At the rev-vdW-DF2//r2SCAN+rVV10 level, the reaction O-H* + HfCl4 → O-HfCl3* + HCl at a full inhibitor layer of isopropanol (bound by iPrOH + OH* → C3H7O* + H2O; 5.0 per nm²) on amorphous HfO$_{2}$ film surface with an areal OH density of 6.7/nm² (supercell area of 1.19 nm²) (remark: not checked against measurements; includes a rearrangement of the surface; one patch of a glass that a learned potential made; other bonds change too) shows a ΔE$_{r}$ for forming the adsorbed products from the non-interacting reactants of -0.68 eV and a reaction energy from the separated reactants to the separated products of -0.36 eV.

According to optB88-vdW//r2SCAN+rVV10, the reaction Ru(EtCp)(NC4H4) → C11H12NRu* + H* (by C-H scission, on the surface's metal atoms; Ru(EtCp)(NC4H4) = (ethylcyclopentadienyl)(pyrrolyl)ruthenium) on bare TiN(100) surface (supercell area of 1.16 nm²) (remark: not checked against measurements) has a ΔE$_{r}$ for forming the adsorbed products from the non-interacting reactants of -1.55 eV.

According to optB88-vdW//r2SCAN+rVV10, the reaction Si2Cl6 → Si2Cl5* + Cl* at a full inhibitor layer of butanethiol (bound by BuSH → C4H9S* + ½ H2; 6.1 per nm²), less one molecule per cell, on bare W(110) surface (supercell area of 1.48 nm²) (remark: not checked against measurements; from a constrained structure, not a true saddle; the inhibitors move aside, over an unknown barrier; the reference layer relaxed to a lower form) has a TS energy relative to separated reactants of 1.70 eV, a barrier height measured from the adsorbed state of 2.45 eV and a change in transition-state energy on inhibition, inhibited minus uninhibited, most favourable site on each surface of 2.21 eV.

At the RPBE//r2SCAN+rVV10 level, the reaction C2H5S* → C2H5* + S* at a full inhibitor layer of diethyl disulfide (bound by Et2S2 → 2 C2H5S*; 2.5 per nm²) on bare Ru(0001) (1.57 nm² cell) (remark: r2SCAN+rVV10 missed its lab check on layers' densities and losses) shows an activation barrier of 0.60 eV.